DFT results

PET-MAD-S 1.6 (machine-learned potential) predicts that alpha-ZnP$_{2}$ [P4$_{3}$2$_{1}$2] has a formation energy of -0.3 eV/atom. Experiment gives it a formation enthalpy of -101.7 kJ/mol (tetragonal, 298 K).

PET-OMAD-S (machine-learned potential) predicts that the (110) face of SrH$_{2}$ [Fm$\bar{3}$m] (10.4 Å thin film) has a surface energy of 0.6 J/m2.

DFT (PBE) gives a substitutional silicon impurity at the aluminum site (Si$_\text{Al}$) (next to 1 As and 3 Sb) in Al$_{2}$Ga$_{2}$AsPSb$_{2}$ [Pm] (12.5% Si-doped) a lattice constant a of 7.264 Å, a lattice constant b of 4.191 Å, a lattice constant c of 7.259 Å, a mean distance from the doped site to its 4 nearest neighbours of 2.540 Å and a change in volume per atom of 0.029 %.

PET-OMat-S (machine-learned potential) predicts that the (100) face of D022 TaAl$_{3}$ (5.8 Å thin film) has a surface energy of 2.0 J/m2.

DFT (PBEsol) predicts that a neutral magnesium vacancy defect (Vac$_\text{Mg}$) in chalcopyrite MgSnP$_{2}$ (32-atom host supercell, chemical potentials taken from the elemental phases) (remark: doubtful: it includes the strain energy of another functional's geometry) has a formation energy of 4.0 eV.

DFT (PBE) gives a neutral silicon vacancy defect (Vac$_\text{Si}$) (site 2 of 3) in SiSn [P3m1] (24-atom supercell) a net spin moment of the cell of 0.007 μB and a largest spin moment on one atom of 0.001 μB.

PBE+D3(BJ) gives Ga2AlSbAs2 [Imm2] (remark: doubtful: it includes the strain energy of another functional's geometry) a formation energy of -0.2 eV/atom.

AM05 gives a substitutional calcium impurity at the lanthanum site (Ca$_\text{La}$) in rock salt LaP (sublattice concentration 1/16) (remark: doubtful) a density of states within about 0.4 eV of the Fermi level of 0.242 states/eV per atom.

r2SCAN+SOC predicts that Zr2CN [Pmmm] (under +3% of biaxial strain in the (100) plane ({110} on the underlying cubic axes)) has a density of states within about 0.4 eV of the Fermi level of 0.242 states/eV per atom.

r2SCAN meta-GGA gives the (100) face of AlTaO$_{4}$ [C2/m] (17.4 Å thin film) a mean distance to the nearest neighbour of 1.861 Å, a distance between the film's outermost nuclei of 15.98 Å and a shortest distance between two atoms of 1.790 Å.

HSEsol gives a 2D slab of MoCrO$_{5}$S [Pm] (2-layer) (remark: doubtful) an electron affinity of 7.4 eV.

PBE+D3(BJ) predicts that a neutral tellurium vacancy defect (Vac$_\text{Te}$) (next to 3 Bi) in MnBi$_{2}$Te$_{4}$ [R$\bar{3}$m] (28-atom host supercell, chemical potentials taken from the elemental phases) has a formation energy of 1.5 eV.

DFT (PBE) predicts that neutral interstitial sulfur (S$_\text{i}$) in Rb$_{4}$VS$_{4}$ [P$\bar{4}$3m] (36-atom supercell) has a density of states within about 0.4 eV of the Fermi level of 0.296 states/eV per atom, a spin polarisation near the Fermi level of 61.66 %, a net spin moment of the cell of 1.999 μB and a largest spin moment on one atom of 0.834 μB.

HSE06@PBE predicts that the (010) face of M'-type YTaO$_{4}$ (5.5 Å thin film) has an ionization energy of 8.9 eV.

DFT (PBE) predicts that Sn substituting for Ga in In5GaP5Sb [P3m1] (1 in 4) has a lattice constant a of 4.266 Å, a lattice constant c of 20.86 Å, a mean distance from the doped site to its 4 nearest neighbours of 2.664 Å and a change in volume per atom of 1.268 %.

r2SCAN+D3(BJ) gives gray selenium (Se) (remark: doubtful: it relaxed to a cell whose proportions differ from the given one's by over 8%) a hole mass (harmonic mean over directions) of 0.388 m_e. When it is measured, the hole mass is 1.4 m_e (trigonal, density-of-states).